* Ni4Pt2In2N [P4/mmm], neutral v_N defect, nitrogen chemical potential at its upper limit: r2SCAN E_form 0.39 eV
* Mn2Sc3AlO8 [P21/m], neutral v_O defect, oxygen chemical potential at its upper limit: r2SCAN+U E_form 6.46 eV
* LiCdAl3P4 [P-43m], neutral v_Cd defect, cadmium chemical potential at its upper limit: r2SCAN E_form 3.53 eV
* Hf2TaC3 [C2/m], neutral v_C defect, carbon chemical potential at its upper limit: r2SCAN E_form 1.28 eV
* Cr3SnC6SbTe2 [P3m1], neutral C vacancy, C-rich: r2SCAN E_form 7.79 eV
* K8Sr8PbSn7HBr2Cl36F [P1], neutral v_Sn defect, tin chemical potential at its upper limit: r2SCAN E_form -0.13 eV
* Mg2CoNiIr2 [Ama2], neutral Mg vacancy, Mg-rich: r2SCAN E_form 2.75 eV
* Sc3GaO6 [Ia-3], neutral v_O defect, oxygen chemical potential at its upper limit: r2SCAN E_form 5.90 eV
* Zn6Sc5N9 [R-3m], neutral v_N defect, nitrogen chemical potential at its upper limit: r2SCAN E_form 0.45 eV
* BaLa2ZnO5 [I4/mcm], neutral Zn vacancy, Zn-rich: r2SCAN E_form 5.64 eV
* Mg2MnN2 [Ibam], neutral Mg vacancy, Mg-rich: r2SCAN+rVV10 E_form 1.81 eV
* Co3VN4 [P-43m], neutral Va_N defect, nitrogen chemical potential at its upper limit: r2SCAN E_form 2.00 eV
* Pt3Cd7 [Imm2], neutral v_Pt defect, platinum chemical potential at its upper limit: r2SCAN E_form 0.26 eV
* La3Bi2Ga3O12 [Ia-3d], neutral v_Ga defect, gallium chemical potential at its upper limit: r2SCAN E_form 5.45 eV
* Fe2VSi [Fm-3m], neutral Va_Fe defect, iron chemical potential at its upper limit: r2SCAN E_form 0.86 eV
* NaSr5GeSe5 [Cm], neutral v_Se defect, selenium chemical potential at its upper limit: r2SCAN E_form 4.29 eV
* Hf3GeNbO6(AsO4)3 [Cm], neutral v_O defect, oxygen chemical potential at its upper limit: r2SCAN E_form 2.18 eV
* SrLa3Al2Ir2O12 [P1], neutral v_O defect, oxygen chemical potential at its upper limit: r2SCAN E_form 3.86 eV
* K2Cd3Te4 [Pm], neutral Cd vacancy, Cd-rich: r2SCAN+rVV10 E_form 1.79 eV
* Lu2Zn4ThO4S5 [I-4m2], neutral O vacancy, O-rich: r2SCAN E_form 7.01 eV
* Ti6Ni17Ge4Si3 [Fmm2], neutral v_Ni defect, nickel chemical potential at its upper limit: r2SCAN E_form 0.16 eV
* RbB4CN3 [P63/mmc], neutral N vacancy, N-rich: r2SCAN E_form 7.32 eV
* W5Re2C7 [C2], neutral C vacancy, C-rich: r2SCAN E_form 2.42 eV
* Cd4TeSeS2 [I-42m], neutral v_Cd defect, cadmium chemical potential at its upper limit: r2SCAN+rVV10 E_form 3.29 eV
* Na2Ra3HgAs2S2 [P-3m1], neutral S vacancy, S-rich: r2SCAN E_form 4.78 eV
* Nd2CuInS5 [Pnma], neutral v_S defect, sulfur chemical potential at its upper limit: r2SCAN E_form 2.48 eV
* NaBe2AlO4 [R-3m], neutral v_O defect, oxygen chemical potential at its upper limit: r2SCAN E_form 7.55 eV
* calcite-type gallium orthoborate, neutral v_Ga defect, gallium chemical potential at its upper limit: r2SCAN E_form 11.10 eV
* SrGeTeO6 [P312], neutral O vacancy, O-rich: r2SCAN E_form 3.09 eV
* LiCoV4O8 [R-3m], neutral Va_O defect, oxygen chemical potential at its upper limit: r2SCAN E_form 5.38 eV
* HfSnO4 [P21212], neutral v_O defect, oxygen chemical potential at its upper limit: r2SCAN E_form 4.49 eV
* rhombohedral lanthanum tungsten nitride, neutral v_N defect, nitrogen chemical potential at its upper limit: r2SCAN E_form 1.69 eV